{"formula": "AcH2(111)/MgTiO3(0001)", "xc": "r²SCAN+rVV10 with HSE06 band edges", "remark": "this method failed a lab check: a barrier's change between two metals on one substrate", "n-type SBH [eV]": 0.56, "p-type SBH [eV]": 4.71}
{"formula": "SrPd2(100)/tetragonal HfO2(001)", "xc": "r²SCAN+rVV10 with HSE06 band edges", "remark": "this method failed a lab check: a barrier's change between two metals on one substrate", "n-type SBH [eV]": 1.73, "p-type SBH [eV]": 4.57}
{"formula": "ZrSi2–Si(001) interface, with interfacial N", "xc": "r²SCAN with HSE06 band edges", "remark": "this method failed its lab check", "n-type SBH [eV]": 0.41, "p-type SBH [eV]": 0.71}
{"formula": "NbB2–diamond(111) interface", "xc": "r²SCAN with HSE06 band edges", "remark": "this method failed its lab check", "n-type SBH [eV]": 4.09, "p-type SBH [eV]": 1.21}
{"formula": "P63/mmc Tm(0001) on R-3 MgPSe3(0001)", "xc": "r²SCAN+rVV10 with HSE06 band edges", "remark": "this method failed a lab check: a barrier's change between two metals on one substrate; 4f levels left out", "n-type SBH [eV]": 1.59, "p-type SBH [eV]": 1.42}
{"formula": "Gd3Si5–InAlP2(001) interface", "xc": "r²SCAN with HSE06 band edges", "remark": "this method failed a lab check: a barrier's change between two contacts on one III–V crystal; this method failed a lab check: a barrier's change between two nitrides or other such compounds on Si or Ge; 4f levels left out", "n-type SBH [eV]": 1.04, "p-type SBH [eV]": 1.19}
{"formula": "Sc3CoC4 on β-Ga2O3(001)", "xc": "r²SCAN with HSE06 band edges", "remark": "this method failed its lab check", "n-type SBH [eV]": 0.01, "p-type SBH [eV]": 4.17}
{"formula": "Al(100) contact to monolayer SnSe", "xc": "r²SCAN+rVV10 with HSE06 band edges", "remark": "this method failed a lab check: a barrier's change between two contacts, against spectra", "n-type SBH [eV]": 0.706, "p-type SBH [eV]": 0.839}